crystal, space group, functional, remark, result
Sc4Ta4Sn3Ge, I4mm, DFT (PBEsol), doubtful: the cell is unstable against strain in DFT, stiffness matrix element C11 253.1 GPa; stiffness matrix element C12 20.66 GPa; stiffness matrix element C13 70.97 GPa; stiffness matrix element C33 219.8 GPa; stiffness matrix element C44 45.63 GPa
ScPdP, "F-43m, No. 216", SevenNet-l3i5+D3(BJ) (machine-learned potential), -, stiffness matrix element C11 95.40 GPa; stiffness matrix element C12 127.3 GPa; stiffness matrix element C44 12.87 GPa